First-principles data

formula; system; theory; remark; segregation energy from a substitutional site in bulk NiAl (negative if bound) [eV]
W substituting for Ni at the Σ5 (310)[001] symmetric tilt grain boundary in NiAl with the CsCl structure; substituting on the most open Ni site, one solute atom per 0.78 nm²; DFT-r2SCAN; not checked against measurements; -1.46